{"compound": "RbMg4Sb3", "space_group": "P4/mmm", "method": "r²SCAN", "formation energy per atom [eV per atom]": -0.6}
{"compound": "AgGa2AsTe2", "space_group": "I-4m2", "method": "GGA-PBEsol", "formation energy per atom [eV per atom]": -0.2}
{"compound": "AuAg", "space_group": "Pmmn", "method": "r2SCAN-L", "formation energy per atom [eV per atom]": 0.0, "experiment": "Ag0.5Au0.5 (alloy, Fm-3m): formation enthalpy -0.95 kcal/mol (solid solution)"}
{"compound": "CaGa4", "space_group": "I4/mmm", "method": "DFT-LDA", "formation energy per atom [eV per atom]": -0.4}
{"compound": "HfZr3Br8", "space_group": "R3m", "method": "DFT-LDA", "remark": "doubtful: it includes the strain energy of another functional's geometry", "formation energy per atom [eV per atom]": -1.7}
{"compound": "Fr2AgAsCl6", "space_group": "Fm-3m", "method": "PBEsol+SOC", "formation energy per atom [eV per atom]": -1.2}
{"compound": "SrCaTi2F10", "space_group": "C2", "method": "DFT-LDA", "remark": "doubtful: it includes the strain energy of another functional's geometry", "formation energy per atom [eV per atom]": -3.7}
{"compound": "CuAgAl2C2O2Cl8", "space_group": "P1", "method": "rVV10", "formation energy per atom [eV per atom]": -1.2}
{"compound": "CsAlBiH", "space_group": "P3m1", "method": "HSE", "formation energy per atom [eV per atom]": -0.3}
{"compound": "Sn3Te", "space_group": "P4/mmm", "method": "HSE", "remark": "doubtful: it includes the strain energy of another functional's geometry", "formation energy per atom [eV per atom]": 0.0}
{"compound": "HfZrTa2Si2", "space_group": "I4mm", "method": "GGA-PBEsol", "formation energy per atom [eV per atom]": -0.7}
{"compound": "PdCuZn2", "space_group": "Fm-3m", "method": "r²SCAN", "formation energy per atom [eV per atom]": -0.3}